Simulation summary

crystal & space group & case & functional & result \\
\hline
orthorhombic HfZr2VN4 & No. 25 & +2.4% uniaxial strain along [010] & DFT (LDA) & magnetization M 0.12 μ_B/atom \\
NaLiFe2F6 & Amm2 & +0.5% uniaxial strain along [100] & DFT (PBEsol) & V/N 10.7 Å³ per atom \\
Mn2PBiS6 & - & 2D form & DFT (r2SCAN) & near-Fermi-level density of states (DOS, window half-width ≈ 0.2 eV) 0.304 states/eV per atom; spin polarization near the Fermi level 100 %; largest atomic spin magnetic moment 3.832 μB \\
GeO & - & 2D form & DFT (PBE) & ionisation energy 5.33 eV \\
InGaNSb & R3m & - & PET-OMat-S (machine-learned potential) & formation energy 0.11 eV per atom \\
monoclinic ordered Hf0.75Ti0.25O2 & No. 10 & at 6 GPa & DFT (r2SCAN) & calculated lowest direct bandgap 2.893 eV \\
orthorhombic Nb3VCN3 & No. 25 & - & DFT (r2SCAN) & formation energy -1.04 eV per atom \\
MgZn3S4 & P3m1 & +1.5% biaxial strain in the (0001) plane & PET-OMat-S (machine-learned potential) & min. optical phonon freq. at Γ (imag. as negative) 54.06 cm^-1 \\